formula & symmetry & theory & mean atomic volume [Å³/atom] \\
\hline
rhombohedral LiSc$_{2}$BiO$_{6}$ & #146 & BEEF-vdW & 12.6 \\